{"formula": "BaPdS₂", "sg": "Cmcm", "xc": "HSE06 hybrid DFT", "a-axis length [Å]": 6.823, "b [Å]": 10.63, "lattice parameter c [Å]": 5.699, "ρ_calc [g/cc]": 4.945, "mean distance to the closest neighbouring atom [Å]": 2.557, "shortest interatomic distance d_min [Å]": 2.358}
{"formula": "Nb₄VSn₂", "sg": "R3̄m", "xc": "r2SCAN meta-GGA", "a-axis length [Å]": 4.733, "lattice parameter c [Å]": 20.05, "ρ_calc [g/cc]": 8.456, "mean distance to the closest neighbouring atom [Å]": 2.762, "shortest interatomic distance d_min [Å]": 2.692}
{"formula": "V₅S₈", "sg": "C2/m", "case": "Mo on the vanadium site (site 2 of 3), site fraction 1/10", "xc": "r2SCAN meta-GGA", "remark": "doubtful", "a-axis length [Å]": 11.41, "b [Å]": 6.762, "lattice parameter c [Å]": 8.018, "average distance from the dopant site to its 9 nearest neighbors [Å]": 2.583}
{"formula": "WAl₅", "sg": "P6₃22", "case": "La on the W site, 12.5% La substitution", "xc": "r2SCAN meta-GGA", "a-axis length [Å]": 4.922, "lattice parameter c [Å]": 8.973, "average distance from the dopant site to its 12 nearest neighbors [Å]": 2.955, "change in cell volume per atom [%]": 3.851}